Calculated properties

With r2SCAN, we obtain for LaAu2Ga2 (No. 139) a Drude plasma energy ħΩ_p of 5.48 eV, an RMS Fermi velocity of 7.11 ×10⁵ m/s, a ρλ of 12.6 ×10⁻¹⁶ Ω m², a minimum unscreened plasma frequency of 5.26 eV, an ωp,max of 5.90 eV and a figure of merit ρλ along the optimal transport axis of 11.1 ×10⁻¹⁶ Ω m². Calculations on Sc12Fe6In (No. 204) with r2SCAN yield a Drude plasma energy ħΩ_p of 1.64 eV, an RMS Fermi velocity of 1.49 ×10⁵ m/s, a ρλ of 29.7 ×10⁻¹⁶ Ω m² and a spin polarization of the current of 13 %. With r2SCAN, we obtain for ScMn4Si2 (No. 136) a Drude plasma energy ħΩ_p of 2.06 eV, an RMS Fermi velocity of 2.00 ×10⁵ m/s, a ρλ of 25.4 ×10⁻¹⁶ Ω m², a minimum unscreened plasma frequency of 1.55 eV, an ωp,max of 2.83 eV and a figure of merit ρλ along the optimal transport axis of 14.4 ×10⁻¹⁶ Ω m². Calculations on Ni8GaAs2 (No. 71) with r2SCAN yield a Drude plasma energy ħΩ_p of 3.53 eV, an RMS Fermi velocity of 3.40 ×10⁵ m/s, a ρλ of 14.2 ×10⁻¹⁶ Ω m², a minimum unscreened plasma frequency of 3.00 eV, an ωp,max of 4.08 eV and a figure of merit ρλ along the optimal transport axis of 10.9 ×10⁻¹⁶ Ω m². With r2SCAN+rVV10, we obtain for Y3CuTe2 (No. 12) a Drude plasma energy ħΩ_p of 2.26 eV, an RMS Fermi velocity of 2.58 ×10⁵ m/s, a ρλ of 27.0 ×10⁻¹⁶ Ω m², a minimum unscreened plasma frequency of 1.76 eV, an ωp,max of 2.50 eV and a figure of merit ρλ along the optimal transport axis of 22.2 ×10⁻¹⁶ Ω m². With r2SCAN+rVV10, we obtain for Rb2UPuSe4 (No. 10) a Drude plasma energy ħΩ_p of 0.76 eV, an RMS Fermi velocity of 1.48 ×10⁵ m/s, a ρλ of 159 ×10⁻¹⁶ Ω m², a minimum unscreened plasma frequency of 0.07 eV, an ωp,max of 1.28 eV and a figure of merit ρλ along the optimal transport axis of 64.4 ×10⁻¹⁶ Ω m². Calculations on ScMgPtAu (No. 216) with r2SCAN yield a Drude plasma energy ħΩ_p of 7.15 eV, an RMS Fermi velocity of 8.71 ×10⁵ m/s and a ρλ of 8.56 ×10⁻¹⁶ Ω m². Calculations on Ti4GeC3 (P63/mmc) with r2SCAN yield a Drude plasma energy ħΩ_p of 3.92 eV, an RMS Fermi velocity of 4.64 ×10⁵ m/s, a ρλ of 16.7 ×10⁻¹⁶ Ω m², a minimum unscreened plasma frequency of 3.89 eV, an ωp,max of 3.93 eV and a figure of merit ρλ along the optimal transport axis of 16.7 ×10⁻¹⁶ Ω m².